1. SF6 on Si(100)-(2×1) bearing an OH–H pair on every dimer in the same-side (non-alternating) arrangement along the row, coverage 0.85 per nm², reacted: split into SF4 (unbound) and 2 × F (on Si), 2 S-F bonds opened: rev-vdW-DF2//r²SCAN+rVV10 (remark: not checked against measurements; other products may be lower) reactive adsorption energy relative to the gas-phase molecule (negative = exothermic) -4.10 eV
2. single Cr atom on suspended graphene with a hexavacancy (one C6 ring missing) whose 6 rim atoms are each saturated with one F: rev-vdW-DF2 on r²SCAN+rVV10 geometries (remark: not checked against measurements; a trap on the path costs more to leave) through-sheet diffusion barrier from where the atom lands 0.59 eV